{"formula": "N2 on (131)-oriented C54 TiSi2 with a mixed Si/Ti terminating layer (crystal axes chosen so that a < b < c)", "xc": "detailed balance with unit sticking on r²SCAN+rVV10//rev-vdW-DF2", "remark": "the same calculation in rev-vdW-DF2 missed its lab check on binding energies", "log10 of the desorption rate constant in s⁻¹ (200 °C)": 8.3, "log10 of the desorption rate constant in s⁻¹ (300 °C)": 9.7, "log10 of the desorption rate constant in s⁻¹ (400 °C)": 10.6}
{"formula": "F at the fcc Cu Σ5 (210)[001] symmetric tilt GB", "case": "one solute per 0.86 nm² of boundary area", "xc": "r2SCAN", "remark": "not checked against measurements", "free-surface segregation energy from a substitutional site in bulk Cu (negative if bound) (solute at its most stable site on either fracture surface) [eV]": -2.72}